Simulation summary

Compound	Case	Method	Remark	log10 of an upper bound on the high-pressure rate constant in s⁻¹ at 200 °C	log10 of an upper bound on the high-pressure rate constant in s⁻¹ at 300 °C	log10 of an upper bound on the high-pressure rate constant in s⁻¹ at 400 °C
gas-phase reaction SiMe3(dmp) → SiMe3 + dmp	dmp: 3-dimethylaminopropyl	a collision-limit estimate on PBE0-D3(BJ)	not checked against measurements	-18.9	-12.0	-7.2
gas-phase reaction In(SiH3)Cl2 → In(SiH3)Cl + Cl	-	a collision-limit estimate on CCSD(T)//PBE0-D3(BJ)	not checked against measurements	-23.8	-16.6	-11.5
gas-phase reaction Zr(NH2)2(NMe2)2 → Zr(NH2)2(NMe2) + NMe2	-	a collision-limit estimate on ωB97M-V//PBE0-D3(BJ)	not checked against measurements	-20.7	-13.8	-8.9
gas-phase reaction Cu(nacnac)(PH3) → Cu(nacnac) + PH3	nacnac: N,N'-dimethyl-2,4-pentanediiminato	a collision-limit estimate on ωB97M(2)//PBE0-D3(BJ)	not checked against measurements	3.6	5.9	7.5